DFT results

r²SCAN+rVV10//rev-vdW-DF2 gives Rh(C2H4)2Cp adsorbed on Rh(211) precovered with 15.7 H per nm² (supercell area of 1.78 nm²) (remark: the same calculation in rev-vdW-DF2 missed its lab check on clean surfaces; the slab's lower magnetic state isn't used; it binds differently on the clean surface) a weakening of adsorption relative to the clean surface (positive if weaker) of 2.38 eV.